First-principles data

Compound, Space group, System, Functional, Result
Al5InN5As, "Cm, #8", -, r²SCAN, density of states within about 0.4 eV of the Fermi level 0.034 states/eV per atom
Ni4LaSi, "Cmmm, #65", -, optB86b-vdW, density of states within about 0.4 eV of the Fermi level 0.615 states/eV per atom
Y8NSe3S3, "R-3m, #166", "neutral native Y interstitial (Y(i)), 30-site supercell", r²SCAN, density of states within about 0.4 eV of the Fermi level 0.411 states/eV per atom
AlCu3La2, "P6_3/mmc, #194", "neutral Cu on the Al site (CuAl), 36-site supercell", r2SCAN+SOC, density of states within about 0.4 eV of the Fermi level 0.509 states/eV per atom
Mo3Rb2As3, "P-6m2, #187", "Cs-on-Rb substitution (CsRb) (site 1 of 2), 1 in every 8 substituted", PBEsol, density of states within about 0.4 eV of the Fermi level 0.547 states/eV per atom
ZrNi2Si2, I4/mmm, "Ir substituting for Si, 1 in 10", OFR2, density of states within about 0.4 eV of the Fermi level 0.620 states/eV per atom
GdAgSi, P-62m, -, PBEsol, density of states within about 0.4 eV of the Fermi level 0.304 states/eV per atom; spin polarisation near the Fermi level -19.65 %; largest spin moment on one atom 6.998 μB
Au3La, "P6_3/mmc, #194", -, LDA, density of states within about 0.4 eV of the Fermi level 0.403 states/eV per atom
Ti2Sr2O5, "P4/mmm, #123", "neutral native Sr interstitial (Sr(i)), 36-site supercell", BEEF-vdW, density of states within about 0.4 eV of the Fermi level 0.374 states/eV per atom
In2Au4Sb, "P2_1/m, #11", "neutral vacant Au site (VAu) (8-fold site), 28-site supercell", HSE06, density of states within about 0.4 eV of the Fermi level 0.353 states/eV per atom
RuTa17C9, "R3m, #160", -, SCAN+rVV10, density of states within about 0.4 eV of the Fermi level 0.325 states/eV per atom
Al4Ag8Y, "C2/m, #12", -, PBEsol, density of states within about 0.4 eV of the Fermi level 0.343 states/eV per atom